Crystal  System  Theory  Remark  Infrared intensity per cell for polarization perpendicular to the surface [km/mol]
α-quartz SiO2(10-10) surface with 7.6 vicinal silanols/nm²  band of the Si-O stretch of OH bonded to Si (the higher in wavenumber of 2 such; 3 modes per cell) at the reacting site before the step O-H* + HfCl4 → O-HfCl3* + HCl, cell covering 1.3 square nanometres  rev-vdW-DF2  not checked against measurements  290